Computed values

| formula | symmetry | case | theory | result |
|---|---|---|---|---|
| Ti4Nb4Zn | I4/mmm | (100) surface, 18.7 Å film | PET-MAD-S 1.6 (machine-learned potential) | surface energy 2.29 J/m2 |
| Mg2AuAg | P4/mmm | - | GGA-PBEsol | density of states within about 0.4 eV of the Fermi level 0.283 states/eV per atom |
| A15 Nb$_{3}$Sn | No. 223 | tin-site iron, 1-in-8 replacement | vdW-DF-cx | density of states within about 0.4 eV of the Fermi level 1.072 states/eV per atom; net spin moment of the cell 0.003 μB |
| Al$_{3}$Fe$_{2}$Si | No. 227 | - | MACE-MPA-0 (machine-learned potential) | formation energy -0.42 eV/atom |